First-principles data

HISS+SOC gives the (010) surface of K2HgSeTe (space group P21/m) (9.1 Å film) a calculated Eg^dir of 2.852 eV.

HSE06 predicts that the (010) face of orthorhombic SrGaBi (space group Pnma) (9.7 Å thick layer) has a calculated Eg^dir of 0.283 eV.

HSE06 gives the (110) surface of K3NbSe2Te2 (space group Fmm2) (16.2 Å film) a calculated Eg^dir of 2.115 eV.

LDA predicts that the (010) surface of Pb4S3Se (space group P21/m) (8.4 Å film) has a calculated Eg^dir of 1.224 eV.

HSE06 gives the (100) face of monoclinic SnTe₅ (space group P2/m) (5.5 Å thick layer) a calculated Eg^dir of 0.881 eV.

HSE06 gives monoclinic RbHgBr₃ (space group C2/m) a calculated Eg^dir of 3.455 eV.

LDA predicts that the (11-20) surface of MgHgS2 (space group R-3m) (7.9 Å film) has a calculated Eg^dir of 2.288 eV.

vdW-DF-cx predicts that the (112̄0) face of rhombohedral MgSn₄Te₅ (space group R3̄m) (4.4 Å thick layer) has a calculated Eg^dir of 1.326 eV.

rVV10 gives HfZrPtSe6 (space group Cm) a calculated Eg^dir of 0.685 eV.

HISS+SOC predicts that the (112̄0) face of trigonal ordered Ga₀.₇₅Al₀.₂₅P₀.₂₅Sb₀.₇₅ (space group P3m1) (6.3 Å thick layer) has a calculated Eg^dir of 1.174 eV.

HSE06 gives the (110) surface of LaNiBi (space group F-43m) (11.7 Å film) a calculated Eg^dir of 0.439 eV.

HSE06 gives the (010) face of arsenopyrite-type FeAsTe (12.1 Å thick layer) a calculated Eg^dir of 1.510 eV.

LDA predicts that orthorhombic RbAu₂PSe₄ (space group I222) (remark: doubtful: it relaxed to a cell whose proportions differ from the given one's by over 8%) has a calculated Eg^dir of 0.427 eV.

HSE06 gives the (010) face of monoclinic ordered In₀.₄Ga₀.₆As₀.₆Sb₀.₄ (space group Cm) (4.2 Å thick layer) a calculated Eg^dir of 2.094 eV.

LDA gives the (110) face of orthorhombic In₃P₂Sb (space group Cmc2₁) (12.7 Å thick layer) a calculated Eg^dir of 0.820 eV.

r²SCAN+D3(BJ) predicts that tetragonal BaCdBiF (space group P4/nmm) has a calculated Eg^dir of 0.482 eV.

LDA gives Cd2Zn3S2Se3 (space group Imm2) a calculated Eg^dir of 0.686 eV.

HISS+SOC predicts that the (110) face of orthorhombic SnHg₃Se₄ (space group Pmn2₁) (11.4 Å thick layer) has a calculated Eg^dir of 1.678 eV.

HISS predicts that orthorhombic ordered Mg₀.₄Cd₀.₆S₀.₆Se₀.₄ (space group Imm2) has a calculated Eg^dir of 2.739 eV.

SOGGA gives the (112̄0) face of rhombohedral ordered In₀.₂₅Ga₀.₇₅P₀.₂₅As₀.₇₅ (space group R3m) (8.1 Å thick layer) a calculated Eg^dir of 1.246 eV.

r²SCAN gives a (112̄0) slab of Cs₂KI₃ (slab thickness ca. 10 Å, Miller indices {110} referred to the underlying cubic lattice) a calculated Eg^dir of 4.176 eV.

HISS gives monoclinic Sr₂HfPbO₆ (space group P2₁/c) a calculated Eg^dir of 5.147 eV.

HSE06+D3 gives a sheet of B2S2O9 (space group C2) (2 layers) a calculated Eg^dir of 9.490 eV.

PBEsol predicts that the (010) surface of Sn2BiSbTe5 (space group Cm) (12.4 Å film) has a calculated Eg^dir of 0.430 eV.

optB88-vdW predicts that the (112̄0) face of trigonal ordered In₀.₂₅Al₀.₇₅As₀.₅Sb₀.₅ (space group P3m1) (4.2 Å thick layer) has a calculated Eg^dir of 1.777 eV.

optB88-vdW gives the (110) face of cubic Ba₂MgSO₆ (space group Fm3̄m) (11.0 Å thick layer) a calculated Eg^dir of 1.242 eV.

PBEsol predicts that the (100) face of orthorhombic CsRbPdS₂ (space group Imm2) (11.0 Å thick layer) has a calculated Eg^dir of 0.627 eV.

HSE06 predicts that the (100) face of tetragonal Cu₂GaAsSe₄ (space group I4̄2m) (14.2 Å thick layer) has a calculated Eg^dir of 0.485 eV.

r²SCAN gives the (100) face of tetragonal MgGa₂GeN₄ (space group I4̄2m) (9.2 Å thick layer) a calculated Eg^dir of 0.336 eV.

HSEsol gives the (100) face of tetragonal Rb₂MgCl₂Br₂ (space group I4/mmm) (12.5 Å thick layer) a calculated Eg^dir of 4.992 eV.

HSE06 predicts that YScCu2O4 (space group P-3m1) has a calculated Eg^dir of 3.848 eV.

rVV10 gives an ultrathin sheet of monoclinic In₂HfSe₃ (space group P2₁/m) (2 monolayers) a calculated Eg^dir of 0.396 eV.